First-principles data

Within DFT-PBEsol, the (111) surface of PdIn2 (Fm-3m) (18.3 Å film) is found to have a surface energy of 0.86 J/m2. Within EAM (force field), the (311) facet of L12 Pd3Ti (No. 221) (3.5 Å film) is found to have a surface energy of 1.84 J/m2. The (101) facet of Hf3Si2 (No. 127) (9.6 Å film) was studied in DFT-HSE06 (remark: doubtful: it includes the strain energy of another functional's geometry), where its surface energy equals 2.53 J/m2. Within DFT-HSE06, the (11-20) surface of CaZnPH (P63mc) (4.0 Å film) is found to have a surface energy of 0.68 J/m2. Within HSE12s, the (100) facet of Co2NiW (No. 119) (3.5 Å film) (remark: doubtful: it includes the strain energy of another functional's geometry) is found to have a surface energy of 2.06 J/m2. The (010) facet of Hf2In3Zr (No. 65) (19.7 Å film) was studied in WC (remark: doubtful: it includes the strain energy of another functional's geometry), where its surface energy equals 1.48 J/m2. Within DFT (LDA), the (100) surface of IrRh2Co4 (C2/m) (4.2 Å film) (remark: doubtful: it includes the strain energy of another functional's geometry) is found to have a surface energy of 3.03 J/m2. The (10-10) surface of LaScPd2Ga2 (P-3m1) (11.5 Å film) was studied in mBEEF (remark: doubtful: it includes the strain energy of another functional's geometry), where its surface energy equals 1.49 J/m2. Within PET-OMat-S (machine-learned potential), the (11-20) surface of CoCu (R-3m) (5.0 Å film) is found to have a surface energy of 2.06 J/m2. Within rMS-RPBEl, the (110) facet of CHf2N2Nb (No. 107) (4.5 Å film) (remark: doubtful: it includes the strain energy of another functional's geometry) is found to have a surface energy of 1.46 J/m2. The (110) surface of TaMoN (P4/nmm) (6.5 Å film) was studied in HSE12s (remark: doubtful: it includes the strain energy of another functional's geometry), where its surface energy equals 2.75 J/m2. Within DFT-PBEsol, the (10-11) surface of Sc4Ir2Pt (R-3m) (3.8 Å film) is found to have a surface energy of 1.65 J/m2. The (110) facet of Au3Y4Zn (No. 123) (7.5 Å film) was studied in r2SCAN+SOC (remark: doubtful: it includes the strain energy of another functional's geometry), where its surface energy equals 1.13 J/m2. Within DFT (LDA), the (0001) facet of Nb3Ta4 (No. 166) (19.8 Å film) (remark: doubtful: it includes the strain energy of another functional's geometry) is found to have a surface energy of 2.87 J/m2. The (11-20) facet of Ni2TeY2 (No. 187) (4.0 Å film) was studied in r2SCAN+rVV10, where its surface energy equals 1.32 J/m2. Within r2SCAN+SOC, the (100) facet of PtV7 (No. 139) (10.5 Å film) (remark: doubtful: it includes the strain energy of another functional's geometry) is found to have a surface energy of 2.82 J/m2. Within DFT-PBEsol, the (010) facet of BiGa2In6 (No. 12) (9.4 Å film) is found to have a surface energy of 0.46 J/m2. Within DFT (LDA), the (110) facet of Cu5ScY4 (No. 123) (7.2 Å film) (remark: doubtful: it includes the strain energy of another functional's geometry) is found to have a surface energy of 1.36 J/m2. The (0001) facet of MoPd2 (No. 166) (13.4 Å film) was studied in BLYP (remark: doubtful: it includes the strain energy of another functional's geometry), where its surface energy equals 0.64 J/m2. Within HISS, the (010) facet of Cu5PdZn6 (No. 65) (11.4 Å film) (remark: doubtful: it includes the strain energy of another functional's geometry) is found to have a surface energy of 1.39 J/m2. Within MACE-MPA-0 (machine-learned potential), the (101) facet of Hf4NbZn5 (No. 123) (9.8 Å film) is found to have a surface energy of 1.77 J/m2. The (100) facet of Hg3STe2 (No. 36) (20.0 Å film) was studied in r2SCAN+SOC (remark: doubtful: it includes the strain energy of another functional's geometry), where its surface energy equals 0.13 J/m2. The (100) facet of CaPt3Si (No. 107) (4.0 Å film) was studied in DFT-HSE06, where its surface energy equals 1.37 J/m2. The (101) facet of NaPoSe2 (No. 141) (5.3 Å film) was studied in PET-MAD-S 1.6 (machine-learned potential), where its surface energy equals 0.30 J/m2. The (100) facet of CuNb6Ni (No. 139) (4.6 Å film) was studied in r2SCAN+rVV10, where its surface energy equals 2.42 J/m2. The (101) surface of NbAu4 (I4/m) (10.5 Å film) was studied in MS-PBEl (remark: doubtful: it includes the strain energy of another functional's geometry), where its surface energy equals 1.36 J/m2. The (10-10) facet of AlBa2 (No. 189) (15.2 Å film) was studied in DFT (LDA) (remark: doubtful: it includes the strain energy of another functional's geometry), where its surface energy equals 0.62 J/m2. The (100) facet of GePdPt (No. 129) (5.7 Å film) was studied in MS-B86bl (remark: doubtful: it includes the strain energy of another functional's geometry), where its surface energy equals 1.37 J/m2. The (11-20) surface of CsLiHgF6 (P312) (10.9 Å film) was studied in DFT-PBEsol (remark: doubtful: the cells may differ in a second way, such as a distortion that only some of them made, so their differences needn't come from the stated change), where its surface energy equals 0.09 J/m2. Within HSEsol, the (10-10) facet of Cu3SiTi2 (No. 194) (8.4 Å film) (remark: doubtful: it includes the strain energy of another functional's geometry) is found to have a surface energy of 2.08 J/m2. Within MACE-MPA-0 (machine-learned potential), the (001) facet of Ir6MnTi5 (No. 10) (13.2 Å film) (remark: not the ground state) is found to have a surface energy of 2.03 J/m2. Within DFT-r2SCAN, the (001) facet of CsSe2V (No. 15) (10.6 Å film) is found to have a surface energy of 0.46 J/m2.